DFT results

We ran HSE06 on a regular Si-Ge bond near the interface of SiO2 on Ge(001) (0.2 Å into the amorphous SiO2 from interface 2, total charge 0, reaction: Si-Ge + H2O → Si-OH + H-Ge) (remark: one path at one site in one model; the bonds that change differ from those named; not checked against measurements) and found that its ΔEIS vs. neutral site + H2O(g) is 0.01 eV, its energy of the transition state with respect to the neutral site plus free H2O is 1.02 eV and its final-state energy relative to the isolated neutral site and gas-phase H2O is 0.05 eV.
When the oxygen vacancy near the interface between a HfO2/SiO2 stack and Si0.75Ge0.25(001) strained to the silicon lattice (2.6 Å into the amorphous SiO2 from interface 1, the upper (001) face of Si0.75Ge0.25 against SiO2, total charge 0, reaction: among the atoms of Si-Si + H2O, a step that breaks Si-H and O-H and forms Si-H and O-H) is calculated with RPBE (remark: one path at one site in one model; not checked against measurements), the ΔEIS vs. neutral site + H2O(g) is -1.95 eV and the final-state energy relative to the isolated neutral site and gas-phase H2O is -1.97 eV.
We ran HISS on O vacancy near the amorphous Al2O3/amorphous SiO2 interface (6.1 Å into the amorphous SiO2 from interface 1, total charge 0, reaction: among the atoms of Si-Si + H2O, a step that breaks O-H and forms Si-H) (remark: one path at one site in one model; may include a change elsewhere in the stack; the start is hardly a minimum; not checked against measurements) and found that its ΔEIS vs. neutral site + H2O(g) is -0.38 eV.
We ran r2SCAN on an O vacancy near the interface of SiO2 on the ±c polar faces of 4H-SiC (5.6 Å into the amorphous SiO2 from interface 2, the C face, (000-1), of 4H-SiC against SiO2, total charge 0, reaction: Si-Si + H2O → Si-OH + H-Si) (remark: one path at one site in one model; an end point may not be fully relaxed; not checked against measurements) and found that its ΔEIS vs. neutral site + H2O(g) is -0.10 eV, its energy of the transition state with respect to the neutral site plus free H2O is 1.79 eV and its final-state energy relative to the isolated neutral site and gas-phase H2O is -1.39 eV.
When V_O near the GeO2/Ge(001) interface, model 2 (1.5 Å into the Ge from interface 1, total charge 0, reaction: Ge-Ge + H2O → Ge-OH + H-Ge) is calculated with r2SCAN (remark: one path at one site in one model; not checked against measurements), the ΔEIS vs. neutral site + H2O(g) is -0.48 eV and the energy of the transition state with respect to the neutral site plus free H2O is 1.64 eV.
When an intact Si-O bond near the interface of nitrided SiO2 on Si(001) (0.9 Å into the amorphous SiO2 from interface 1, total charge 0, reaction: among the atoms of Si-O + H2O, a step that breaks O-H and forms Si-O and O-H) is calculated with HISS (remark: one path at one site in one model; the reactants have a lower arrangement; not checked against measurements), the ΔEIS vs. neutral site + H2O(g) is -0.10 eV.